DFT (r2SCAN) run on ordered ZnGa0.5Al1.5 in C2/m (remark: metallic, and in good metals electrons carry most of the heat) finished: Pugh's ratio B/G = 3.83, P-wave velocity VP = 4.79 km/s, shear wave velocity = 2.11 km/s, mean sound speed = 2.38 km/s, Debye temperature θD = 283 K, theoretical minimum κL = 0.80 W m⁻¹ K⁻¹
DFT (r2SCAN) run on ZnInON in Pca21 finished: Pugh's ratio B/G = 2.91, P-wave velocity VP = 5.60 km/s, shear wave velocity = 2.72 km/s, mean sound speed = 3.06 km/s, Debye temperature θD = 381 K, theoretical minimum κL = 1.1 W m⁻¹ K⁻¹
r2SCAN+rVV10 run on C4H6O6Zn in P21/c finished: Pugh's ratio B/G = 1.81, P-wave velocity VP = 5.51 km/s, shear wave velocity = 3.11 km/s, mean sound speed = 3.46 km/s, Debye temperature θD = 501 K, theoretical minimum κL = 1.5 W m⁻¹ K⁻¹
DFT (r2SCAN) run on CrMnPt2 in Pmmm (remark: metallic, and in good metals electrons carry most of the heat) finished: Pugh's ratio B/G = 1.79, P-wave velocity VP = 4.79 km/s, shear wave velocity = 2.71 km/s, mean sound speed = 3.02 km/s, Debye temperature θD = 368 K, theoretical minimum κL = 0.96 W m⁻¹ K⁻¹
DFT (r2SCAN) run on TaNbW in Fmm2 (remark: metallic, and in good metals electrons carry most of the heat) finished: Pugh's ratio B/G = 3.88, P-wave velocity VP = 4.51 km/s, shear wave velocity = 1.98 km/s, mean sound speed = 2.23 km/s, Debye temperature θD = 257 K, theoretical minimum κL = 0.71 W m⁻¹ K⁻¹
DFT (r2SCAN) run on YAg2Ga2 in I4/mmm (remark: metallic, and in good metals electrons carry most of the heat) finished: Pugh's ratio B/G = 2.95, P-wave velocity VP = 4.18 km/s, shear wave velocity = 2.02 km/s, mean sound speed = 2.27 km/s, Debye temperature θD = 251 K, theoretical minimum κL = 0.63 W m⁻¹ K⁻¹
DFT (r2SCAN) run on Mg2ZnSb2 in P3m1 finished: Pugh's ratio B/G = 2.36, P-wave velocity VP = 3.99 km/s, shear wave velocity = 2.08 km/s, mean sound speed = 2.32 km/s, Debye temperature θD = 237 K, theoretical minimum κL = 0.53 W m⁻¹ K⁻¹
DFT (r2SCAN) run on BaTa2O3(AsO4)2 in R-3m finished: Pugh's ratio B/G = 1.64, P-wave velocity VP = 5.22 km/s, shear wave velocity = 3.03 km/s, mean sound speed = 3.36 km/s, Debye temperature θD = 401 K, theoretical minimum κL = 1.0 W m⁻¹ K⁻¹
r2SCAN+rVV10 run on Sn3As2S6 in P-3 finished: Pugh's ratio B/G = 3.00, P-wave velocity VP = 3.56 km/s, shear wave velocity = 1.71 km/s, mean sound speed = 1.92 km/s, Debye temperature θD = 196 K, theoretical minimum κL = 0.46 W m⁻¹ K⁻¹
r2SCAN+rVV10 run on SrNiC in P4/nmm (remark: metallic, and in good metals electrons carry most of the heat) finished: Pugh's ratio B/G = 2.20, P-wave velocity VP = 4.49 km/s, shear wave velocity = 2.39 km/s, mean sound speed = 2.67 km/s, Debye temperature θD = 305 K, theoretical minimum κL = 0.76 W m⁻¹ K⁻¹
DFT (r2SCAN) run on La8AuGa2 in C2/m (remark: metallic, and in good metals electrons carry most of the heat) finished: Pugh's ratio B/G = 2.89, P-wave velocity VP = 2.82 km/s, shear wave velocity = 1.37 km/s, mean sound speed = 1.54 km/s, Debye temperature θD = 146 K, theoretical minimum κL = 0.31 W m⁻¹ K⁻¹
DFT (r2SCAN) run on Ta5Mo4Cr in P4/mmm (remark: metallic, and in good metals electrons carry most of the heat) finished: Pugh's ratio B/G = 2.88, P-wave velocity VP = 4.89 km/s, shear wave velocity = 2.38 km/s, mean sound speed = 2.68 km/s, Debye temperature θD = 314 K, theoretical minimum κL = 0.83 W m⁻¹ K⁻¹
DFT (r2SCAN) run on Zr3Mn2Pt in P4/mmm (remark: metallic, and in good metals electrons carry most of the heat) finished: Pugh's ratio B/G = 3.31, P-wave velocity VP = 3.87 km/s, shear wave velocity = 1.80 km/s, mean sound speed = 2.02 km/s, Debye temperature θD = 227 K, theoretical minimum κL = 0.59 W m⁻¹ K⁻¹
DFT (r2SCAN) run on CaReO4Cl·2H2O in Cmcm finished: Pugh's ratio B/G = 2.05, P-wave velocity VP = 4.19 km/s, shear wave velocity = 2.28 km/s, mean sound speed = 2.54 km/s, Debye temperature θD = 323 K, theoretical minimum κL = 0.89 W m⁻¹ K⁻¹
DFT (r2SCAN) run on Sc6Ni5Ga in Cmmm (remark: metallic, and in good metals electrons carry most of the heat) finished: Pugh's ratio B/G = 2.51, P-wave velocity VP = 5.59 km/s, shear wave velocity = 2.86 km/s, mean sound speed = 3.20 km/s, Debye temperature θD = 377 K, theoretical minimum κL = 0.99 W m⁻¹ K⁻¹
DFT (r2SCAN) run on V15Au in Pmmm (remark: metallic, and in good metals electrons carry most of the heat) finished: Pugh's ratio B/G = 3.06, P-wave velocity VP = 6.17 km/s, shear wave velocity = 2.94 km/s, mean sound speed = 3.31 km/s, Debye temperature θD = 413 K, theoretical minimum κL = 1.2 W m⁻¹ K⁻¹
DFT (r2SCAN) run on Ti3PtAl2N in Fd-3m (remark: metallic, and in good metals electrons carry most of the heat) finished: Pugh's ratio B/G = 1.52, P-wave velocity VP = 7.05 km/s, shear wave velocity = 4.17 km/s, mean sound speed = 4.62 km/s, Debye temperature θD = 576 K, theoretical minimum κL = 1.5 W m⁻¹ K⁻¹
DFT (r2SCAN) run on Mg3Mn4S8 in C2/m (remark: metallic, and in good metals electrons carry most of the heat) finished: Pugh's ratio B/G = 1.62, P-wave velocity VP = 6.21 km/s, shear wave velocity = 3.61 km/s, mean sound speed = 4.01 km/s, Debye temperature θD = 455 K, theoretical minimum κL = 1.1 W m⁻¹ K⁻¹
DFT (r2SCAN) run on Pb(OH)Cl in Pnma finished: Pugh's ratio B/G = 2.95, P-wave velocity VP = 2.81 km/s, shear wave velocity = 1.36 km/s, mean sound speed = 1.53 km/s, Debye temperature θD = 175 K, theoretical minimum κL = 0.45 W m⁻¹ K⁻¹
DFT (r2SCAN) run on ordered Hf0.5Ti0.5P in P-3m1 (remark: metallic, and in good metals electrons carry most of the heat) finished: Pugh's ratio B/G = 1.56, P-wave velocity VP = 6.16 km/s, shear wave velocity = 3.62 km/s, mean sound speed = 4.01 km/s, Debye temperature θD = 467 K, theoretical minimum κL = 1.1 W m⁻¹ K⁻¹
r2SCAN+rVV10 run on RbPd2Te3 in R-3m finished: Pugh's ratio B/G = 2.03, P-wave velocity VP = 2.64 km/s, shear wave velocity = 1.44 km/s, mean sound speed = 1.60 km/s, Debye temperature θD = 153 K, theoretical minimum κL = 0.31 W m⁻¹ K⁻¹
DFT (r2SCAN) run on Zr4ZnGaN2 in P-6m2 (remark: metallic, and in good metals electrons carry most of the heat) finished: Pugh's ratio B/G = 1.62, P-wave velocity VP = 6.27 km/s, shear wave velocity = 3.65 km/s, mean sound speed = 4.05 km/s, Debye temperature θD = 477 K, theoretical minimum κL = 1.2 W m⁻¹ K⁻¹
r2SCAN+rVV10 run on K2Sc2NpSe6 in C2/m finished: Pugh's ratio B/G = 1.65, P-wave velocity VP = 3.73 km/s, shear wave velocity = 2.16 km/s, mean sound speed = 2.39 km/s, Debye temperature θD = 232 K, theoretical minimum κL = 0.48 W m⁻¹ K⁻¹
DFT (r2SCAN) run on ordered ZrPd2Ga0.5Al0.5 in P-3m1 (remark: metallic, and in good metals electrons carry most of the heat) finished: Pugh's ratio B/G = 3.15, P-wave velocity VP = 5.14 km/s, shear wave velocity = 2.43 km/s, mean sound speed = 2.73 km/s, Debye temperature θD = 316 K, theoretical minimum κL = 0.84 W m⁻¹ K⁻¹
r2SCAN+U run on NiSb2O6 in P42/mnm finished: Pugh's ratio B/G = 1.96, P-wave velocity VP = 7.18 km/s, shear wave velocity = 3.95 km/s, mean sound speed = 4.41 km/s, Debye temperature θD = 587 K, theoretical minimum κL = 1.7 W m⁻¹ K⁻¹
DFT (r2SCAN) run on CaGeSe2 in P4/mmm finished: Pugh's ratio B/G = 1.60, P-wave velocity VP = 4.75 km/s, shear wave velocity = 2.78 km/s, mean sound speed = 3.08 km/s, Debye temperature θD = 316 K, theoretical minimum κL = 0.68 W m⁻¹ K⁻¹
DFT (r2SCAN) run on La8In2Bi in C2/m (remark: metallic, and in good metals electrons carry most of the heat) finished: Pugh's ratio B/G = 1.95, P-wave velocity VP = 2.98 km/s, shear wave velocity = 1.64 km/s, mean sound speed = 1.83 km/s, Debye temperature θD = 169 K, theoretical minimum κL = 0.34 W m⁻¹ K⁻¹
r2SCAN+U run on SrCaMn(PO4)2 in P-1 finished: Pugh's ratio B/G = 2.17, P-wave velocity VP = 5.92 km/s, shear wave velocity = 3.16 km/s, mean sound speed = 3.53 km/s, Debye temperature θD = 448 K, theoretical minimum κL = 1.2 W m⁻¹ K⁻¹
r2SCAN+rVV10 run on C6H7N3 in P21/c finished: Pugh's ratio B/G = 2.84, P-wave velocity VP = 3.77 km/s, shear wave velocity = 1.85 km/s, mean sound speed = 2.07 km/s, Debye temperature θD = 290 K, theoretical minimum κL = 0.92 W m⁻¹ K⁻¹
DFT (r2SCAN) run on Ni6RhIr in P-6m2 (remark: metallic, and in good metals electrons carry most of the heat) finished: Pugh's ratio B/G = 3.23, P-wave velocity VP = 5.38 km/s, shear wave velocity = 2.52 km/s, mean sound speed = 2.83 km/s, Debye temperature θD = 373 K, theoretical minimum κL = 1.1 W m⁻¹ K⁻¹
DFT (r2SCAN) run on MoCo3Al2 in P4/mmm (remark: metallic, and in good metals electrons carry most of the heat) finished: Pugh's ratio B/G = 1.38, P-wave velocity VP = 6.70 km/s, shear wave velocity = 4.07 km/s, mean sound speed = 4.49 km/s, Debye temperature θD = 583 K, theoretical minimum κL = 1.6 W m⁻¹ K⁻¹
DFT (r2SCAN) run on Ti3Pd2Cu in Cmmm (remark: metallic, and in good metals electrons carry most of the heat) finished: Pugh's ratio B/G = 2.73, P-wave velocity VP = 5.40 km/s, shear wave velocity = 2.68 km/s, mean sound speed = 3.01 km/s, Debye temperature θD = 363 K, theoretical minimum κL = 0.98 W m⁻¹ K⁻¹